| Compound | Case | Functional | Remark | Result |
|---|---|---|---|---|
| single Sc-for-Rh substitution 3.3 Å deep in Si-terminated RhSi(011) (MnP prototype) | indexed with b < a < c | rev-vdW-DF2 | - | vertical offset of Sc above the highest atoms of the clean substrate -3.08 Å; off-centre displacement of the scandium atom 0.33 Å; distance between Sc and the closest Si atom 2.61 Å; distance between Sc and the closest Rh atom 2.69 Å; partial charge on Sc from Bader analysis 1.40 e; maximum host-atom displacement Δr_max 0.39 Å |
| amorphous Al2O3 with 7.2 OH per nm² | C atom (bonded to H, O and 2 C; one of 4 alike) of intact adsorbed Ti(OiPr)4, coverage 0.45 per nm² | HSE06 ΔSCF on r2SCAN+rVV10 geometries | its lab check passed, but had no case like this; one small patch, and a learned potential made the glass; the surface is metastable, as it has a lower form; a bond of the surface opens | BE(C 1s) relative to E_vac of the surface prior to adsorption (single-line experimental calibration) 291.75 eV |